Calculated properties

Formula; Symmetry; Case; Theory; Remark; Result
TaW2Si6(100) surface; C2/m; d_slab = 4.0 Å; DFT (r2SCAN); -; "mean nearest-neighbour distance 2.418 angstrom; z_max − z_min of the slab's atomic positions 2.824 angstrom; closest atom–atom distance 2.276 angstrom"
Pd2InSb(100) surface; Pmn21; d_slab = 3.9 Å; DFT (PBEsol); -; work function 4.3 eV
ZrPtSi2(010) surface; Pmn21; d_slab = 11.5 Å; DFT (PBE); -; average DOS within approximately ±0.2 eV of the Fermi level 0.416 states/eV per atom
L12 AgAu3; -; -; PW91; -; average DOS within approximately ±0.4 eV of the Fermi level 0.269 states/eV per atom
SbP2; P21/m; sheet, 2 layers; DFT (LDA); -; cleavage energy Ecl 0.5 J/m^2
TiZrN2; R-3m; F substituting for N, 1 in 14; DFT (PBE); -; substitution energy -0.5 eV
CrNbC2(11-20) surface; P-6m2; d_slab = 4.4 Å; DFT (PBE); doubtful; "mean nearest-neighbour distance 1.978 angstrom; z_max − z_min of the slab's atomic positions 2.940 angstrom; closest atom–atom distance 1.892 angstrom"
ordered InP0.6As0.4(100) surface; I-4m2; d_slab = 8.6 Å; DFT (PBE); -; electron affinity (EA) 4.1 eV
fluorite-type cobalt disilicide; Fm-3m; As at the Si position (As_Si), 1-in-16 replacement; PET-MAD-S 1.6 (machine-learned potential); -; substitution energy 0.5 eV
ZrCoNiSi2; I-4m2; -; DFT (PBEsol); -; "average DOS within approximately ±0.2 eV of the Fermi level 0.706 states/eV per atom; spin polarization P close to the Fermi level 9.85 %; largest atomic spin magnetic moment 0.353 μB"
ScInGaN3; P3m1; -; DFT (LDA); -; conduction-band effective mass 0.36 m_0
MnP-type tungsten phosphide(100) surface; Pnma; d_slab = 5.7 Å; DFT (r2SCAN); -; average DOS within approximately ±0.2 eV of the Fermi level 0.483 states/eV per atom
strontium titanate (SrTiO3); Amm2; neutral Ti-site vacancy (V_Ti), vs. pure elements, 30 atoms/cell; DFT (PBEsol); -; defect formation energy 15.4 eV
ordered Ga0.5Al0.5As; Pmc21; neutral Al on the Ga site (Al_Ga), vs. pure elements, 32 atoms/cell; PBE+D3(BJ); doubtful: it includes the strain energy of another functional's geometry; defect formation energy -0.2 eV
WMoO6; Pm; -; rev-vdW-DF2; -; computed lowest direct bandgap 2.359 eV
In6Al2Sb5As3; C2; -; DFT (PBE); -; energy relative to the composition-weighted average of In3AlSb4 and In3AlAs4 in their Pmm2 forms 13.08 meV per atom
rock-salt InN; Fm-3m; -; DFT (PBE); -; a 4.700 angstrom
KNaTe(001) surface; Pnma; d_slab = 18.7 Å; DFT (PBE); -; ionization energy 3.6 eV
TiPS3; R-3; atomically thin sheet, 3 monolayers; DFT (LDA); -; electronic DOS g(EF) 0.703 states/eV per atom
Ca2MgPtPd; Imm2; -; SevenNet-l3i5 (machine-learned potential); without LO-TO splitting; highest optical phonon frequency at Γ 269 cm-1
WVO4; Cmmm; -; PET-OMat-S (machine-learned potential); doubtful: it relaxed to a cell whose proportions differ from the given one's by over 8%; lowest q = 0 optical phonon frequency ν_opt (minus sign if imaginary) 153.6 cm-1
ZrWN2; P-6m2; neutral W-site vacancy (V_W), vs. pure elements, 32 atoms/cell; PET-OMat-S (machine-learned potential); -; defect formation energy -1.3 eV
Mn2SeSO8; Amm2; -; CHGNet 0.3.0 (machine-learned potential); -; "Voigt–Reuss–Hill shear modulus 18.83 GPa; E_VRH 49.01 GPa; Γ-point frequency of the computational cell's topmost phonon branch 1002 cm-1; energy relative to the composition-weighted average of MnSO4 and MnSeO4 in their Cmcm forms 1.860 meV per atom; Poisson's ratio (Voigt–Reuss–Hill average) 0.301; polycrystalline longitudinal sound velocity 4.268 km/s"
Sn2SSe3; Pc; sheet, 2 layers; rev-vdW-DF2; -; computed lowest direct bandgap 0.770 eV